At the HSE06 level, a nearest-neighbor W_Hf–V_O pair in HZO (HfZrO4) (Pc, no. 7) (an ordered alloy, in its lowest form at each charge) (remark: the spin is unsure; the supercell may bias an open shell's anisotropy; its two charges lie on unlike sites or axes; not checked against measurements) shows a thermodynamic transition level ε(+3/+2) relative to the valence band maximum at a hydrostatic volumetric strain of -1.5% of 3.149 eV, a thermodynamic transition level ε(+3/+2) relative to the valence band maximum at a hydrostatic volumetric strain of +1.5% of 3.299 eV, an ε(+3/+2) − E_VBM at -2% biaxial (001) strain of 3.079 eV, an ε(+3/+2) − E_VBM under [100] uniaxial stress at -1% strain of 3.195 eV and an ε(+3/+2) − E_VBM under [100] uniaxial stress at +1% strain of 3.258 eV.